Compound	Case	Functional	Remark	Result
amorphous In-Ga-Zn oxide (In:Ga:Zn = 2:2:1)	O atom (bonded to 4 In; to 2 In and 1 Zn without the defect; 3.47 Å from the defect) at interstitial H (charge -1; as a hydroxyl; nearest metals In at 2.5 Å, Zn at 2.5 Å, In at 2.9 Å, Zn at 3.0 Å and In at 3.2 Å)	HSE06 on r²SCAN geometries	such values missed their lab check; a learned potential made the glass; metals trap two of the electrons, and in HSE06 such forms are almost never as stable as charge +1; includes a lasting rearrangement of the glass	¹⁷O quadrupole coupling C_Q (eQV_zz/h) 1.49 MHz
InGaZnO$_{4}$ (amorphous)	O atom (bonded to 1 Ga and 2 Zn at 1.79 to 1.94 Å), defect-free, quenched sample 8	r²SCAN with semicore states	such values missed their lab check; a learned potential made the glass; the sign means little, as η is near 1	¹⁷O quadrupole coupling C_Q (eQV_zz/h) -3.00 MHz
amorphous In-Zn-O with In:Zn = 1:1	O atom (bonded to 2 In and 2 Zn at 1.94 to 2.25 Å), defect-free, quenched sample 2	r2SCAN meta-GGA	such values missed their lab check; a learned potential made the glass	¹⁷O quadrupole coupling C_Q (eQV_zz/h) 1.21 MHz; EFG tensor asymmetry 0.83
amorphous In-Ga-O with In:Ga = 1:2	O atom (bonded to 3 Ga; 2.78 Å from the defect) at an O vacancy (charge +2; the missing O was bonded to 2 In and 1 Ga; nearest metals Ga at 2.1 Å, In at 2.4 Å, In at 2.7 Å, Ga at 3.0 Å and Ga at 3.4 Å)	LAK on r²SCAN geometries	such values missed their lab check; a learned potential made the glass	¹⁷O quadrupole coupling C_Q (eQV_zz/h) 5.68 MHz
non-crystalline In–Ga–Zn oxide with [In]:[Ga]:[Zn] = 4:2:3	O atom (bonded to 1 Ga and 2 Zn at 1.89 to 1.97 Å), defect-free, quenched sample 3	HSE06 on r²SCAN geometries	such values missed their lab check; a learned potential made the glass; the sign means little, as η is near 1	¹⁷O quadrupole coupling C_Q (eQV_zz/h) 3.37 MHz
amorphous In-Zn-O with In:Zn = 1:3	O atom (bonded to 4 Zn; 3.48 Å from the defect) at interstitial H (charge +1; as a hydroxyl; nearest metals Zn at 2.4 Å, Zn at 2.4 Å, Zn at 2.5 Å, Zn at 2.9 Å and Zn at 2.9 Å)	LAK on r²SCAN geometries	such values missed their lab check; a learned potential made the glass	¹⁷O quadrupole coupling C_Q (eQV_zz/h) -1.07 MHz
non-crystalline In–Ga–Zn oxide with [In]:[Ga]:[Zn] = 4:1:1	O atom (bonded to 2 In and 1 Ga; to 3 In and 1 Ga without the defect; 3.48 Å from the defect) at an O vacancy (charge +2; the missing O was bonded to 2 In and 2 Zn; nearest metals In at 2.0 Å, Zn at 2.4 Å, In at 2.7 Å, Zn at 2.8 Å and In at 3.4 Å)	HSE06 on r²SCAN geometries	such values missed their lab check; a learned potential made the glass; includes a lasting rearrangement of the glass	¹⁷O quadrupole coupling C_Q (eQV_zz/h) 5.67 MHz
amorphous In-Ga-O with In:Ga = 1:1	O atom (bonded to 2 In and 2 Ga; to 1 In and 2 Ga without the defect; 2.62 Å from the defect) at interstitial H (charge -1; as a hydroxyl; nearest metals In at 2.4 Å, Ga at 2.5 Å, In at 2.5 Å, In at 2.7 Å and Ga at 3.0 Å)	HSE06 on r²SCAN geometries	such values missed their lab check; a learned potential made the glass; metals trap two of the electrons, and in HSE06 such forms are almost never as stable as charge +1; includes a lasting rearrangement of the glass	¹⁷O quadrupole coupling C_Q (eQV_zz/h) 4.07 MHz
amorphous In-Ga-Zn oxide (In:Ga:Zn = 2:1:2)	O atom (bonded to 1 In, 1 Ga and 1 Zn; 1.73 Å from the defect) at an O vacancy holding two H (charge +2; as one H on metal and a hydroxyl; the missing O was bonded to 3 In and 1 Ga; nearest metals Ga at 1.8 Å, In at 2.3 Å, In at 2.5 Å, In at 2.5 Å and Ga at 3.6 Å)	HSE06 on r²SCAN geometries	such values missed their lab check; a learned potential made the glass	¹⁷O quadrupole coupling C_Q (eQV_zz/h) 3.31 MHz
amorphous In-Ga-O with In:Ga = 3:1	O atom (bonded to 2 In and 1 Ga; 2.86 Å from the defect) at an O vacancy (charge +2; the missing O was bonded to 1 In and 2 Ga; nearest metals Ga at 2.1 Å, In at 2.3 Å, Ga at 2.8 Å, In at 3.4 Å and Ga at 3.4 Å)	HSE06 on r²SCAN geometries	such values missed their lab check; a learned potential made the glass; includes a lasting rearrangement of the glass	¹⁷O quadrupole coupling C_Q (eQV_zz/h) 6.44 MHz
Ga$_{2}$O$_{3}$ (amorphous)	O atom (bonded to 3 Ga; 3.98 Å from the defect) at an O vacancy holding one H (charge +1; as H on metal; the missing O was bonded to 3 Ga; nearest metals Ga at 1.7 Å, Ga at 2.0 Å, Ga at 2.0 Å, Ga at 2.9 Å and Ga at 3.1 Å)	HSE06 on r²SCAN geometries	such values missed their lab check; a learned potential made the glass	¹⁷O quadrupole coupling C_Q (eQV_zz/h) 7.50 MHz
In$_{2}$O$_{3}$ (amorphous)	O atom (bonded to 4 In; 1.93 Å from the defect) at interstitial H (charge +1; as a hydroxyl; nearest metals In at 2.5 Å, In at 2.5 Å, In at 2.6 Å, In at 2.7 Å and In at 2.8 Å)	LAK on r²SCAN geometries	such values missed their lab check; a learned potential made the glass	¹⁷O quadrupole coupling C_Q (eQV_zz/h) 1.57 MHz
non-crystalline In–Ga–Zn oxide with [In]:[Ga]:[Zn] = 1:1:2	O atom (bonded to 2 Ga and 1 Zn; 3.35 Å from the defect) at an O vacancy holding one H (charge -1; as H on metal; the missing O was bonded to 1 In, 1 Ga and 2 Zn; nearest metals Zn at 1.9 Å, Zn at 1.9 Å, In at 2.5 Å, Ga at 2.9 Å and In at 3.4 Å)	HSE06 on r²SCAN geometries	such values missed their lab check; a learned potential made the glass; it may ionize in a larger cell; metals trap two of the electrons, and in HSE06 such forms are almost never as stable as charge +1; includes a lasting rearrangement of the glass	¹⁷O quadrupole coupling C_Q (eQV_zz/h) 5.86 MHz
amorphous In-Zn-O with In:Zn = 2:1	O atom (bonded to 1 In and 3 Zn; 2.93 Å from the defect) at an O vacancy holding two H (charge 0; as two H on metals; the missing O was bonded to 2 In and 2 Zn; nearest metals In at 2.1 Å, Zn at 2.2 Å, Zn at 2.3 Å, In at 2.3 Å and Zn at 3.3 Å)	LAK on r²SCAN geometries	such values missed their lab check; a learned potential made the glass	¹⁷O quadrupole coupling C_Q (eQV_zz/h) -1.53 MHz
non-crystalline In–Ga–Zn oxide with [In]:[Ga]:[Zn] = 2:3:1	O atom (bonded to 1 In, 1 Ga and 1 Zn at 1.82 to 2.13 Å), defect-free, quenched sample 2	r²SCAN with semicore states	such values missed their lab check; a learned potential made the glass	¹⁷O quadrupole coupling C_Q (eQV_zz/h) 3.98 MHz
amorphous In-Ga-Zn oxide (In:Ga:Zn = 2:1:1)	O atom (bonded to 2 In and 1 Zn; 3.05 Å from the defect) at interstitial H (charge +1; as a hydroxyl; nearest metals Zn at 2.6 Å, In at 2.6 Å, In at 2.6 Å, Zn at 3.0 Å and Ga at 3.0 Å)	r2SCAN meta-GGA	such values missed their lab check; a learned potential made the glass	¹⁷O quadrupole coupling C_Q (eQV_zz/h) 5.47 MHz; EFG tensor asymmetry 0.74